AlN (space group P63mc), ordered alloy with Sc on 1 of 4 Al sites, wurtzite structure, neutral Al3ScN4 cell of symmetry P3m1, Sc fills whole (0001) planes
functional: RPBE
average lattice parameter a referred to the host unit cell: 3.235 Å
mean cell parameter c, normalised to the host cell: 5.200 Å

GaAs (space group F-43m), ordered alloy with Be on 1 of 8 Ga sites, neutral Ga7BeAs8 cell of symmetry F-43m
functional: DFT (PBEsol)
average lattice parameter a referred to the host unit cell: 5.589 Å

Si (space group Fd-3m, cubic), ordered alloy with Be substituting for 1 of 16 Si atoms, charge-neutral Si₁₅Be cell with F-43m symmetry
functional: r2SCAN meta-GGA
average lattice parameter a referred to the host unit cell: 5.404 Å
ΔV per Be atom vs. the undoped host: -6.4 Å³